Computed values

Q: What does MS1 give for the (110) ZnCu<sub>2</sub>Zr surface (Fm-3m) (6.5-Å-thick slab)?
A: The average DOS within approximately ±0.2 eV of the Fermi level is 0.671 states/eV per atom.

Q: What does PBEsol give for a (110) film of AgPdSr<sub>2</sub> (~13 Å thick) (remark: doubtful)?
A: The average DOS within approximately ±0.2 eV of the Fermi level is 0.529 states/eV per atom.

Task: estimate the AM05 result for the (100) AlAg<sub>8</sub> surface (I4/mmm) (4.3-Å-thick slab) (remark: doubtful).
Answer: average DOS within approximately ±0.2 eV of the Fermi level 0.233 states/eV per atom

Q: What does PBEsol give for Bi<sub>2</sub>Ti<sub>6</sub>N (P-3m1)?
A: The average DOS within approximately ±0.2 eV of the Fermi level is 1.116 states/eV per atom, the VRH shear modulus G is 34.54 GPa, the polycrystalline Young's modulus (Hill) is 94.77 GPa, the second-order elastic constant C<sub>11</sub> is 168.2 GPa, the second-order elastic constant C<sub>12</sub> is 105.6 GPa and the second-order elastic constant C<sub>13</sub> is 85.67 GPa.

Q: What does LDA give for the (10-10) La<sub>2</sub>CaTe<sub>3</sub> surface (P-3m1) (11.7-Å-thick slab)?
A: The average DOS within approximately ±0.2 eV of the Fermi level is 0.826 states/eV per atom.

Task: estimate the rVV10 result for MoWNbSe<sub>6</sub> (Cm).
Answer: average DOS within approximately ±0.2 eV of the Fermi level 0.446 states/eV per atom

Task: estimate the HSE12 result for NiPdPt<sub>2</sub>Fe<sub>2</sub> (Cm).
Answer: average DOS within approximately ±0.2 eV of the Fermi level 0.222 states/eV per atom, spin polarization near the Fermi level -22.67 % and largest atomic spin magnetic moment 3.712 Bohr magnetons

Task: estimate the PBEsol result for the (11-20) surface of Pd2NiAu (R-3m) (6.9 Å film).
Answer: average DOS within approximately ±0.2 eV of the Fermi level 1.395 states/eV per atom, spin polarization near the Fermi level -66.49 % and largest atomic spin magnetic moment 0.908 Bohr magnetons